{"formula": "ErPdSn", "sg": "Pnma", "xc": "r²SCAN", "elongation of the equilibrium crystal habit": 1.04, "particle flatness (Wulff model)": 1.09, "proportion of the equilibrium particle surface occupied by the dominant facet type [%]": 29, "weighted surface energy γ̄ (Wulff shape) [J/m2]": 1.20, "E_form (5 nm NP) [eV/atom]": -0.764, "sphericity of the equilibrium crystal shape": 0.95}
{"formula": "RbNaBa5Sc4Sn4", "sg": "I4mm", "xc": "r²SCAN+rVV10", "elongation of the equilibrium crystal habit": 1, "particle flatness (Wulff model)": 3.14, "proportion of the equilibrium particle surface occupied by the dominant facet type [%]": 62, "weighted surface energy γ̄ (Wulff shape) [J/m2]": 0.37, "E_form (5 nm NP) [eV/atom]": -0.386, "sphericity of the equilibrium crystal shape": 0.73}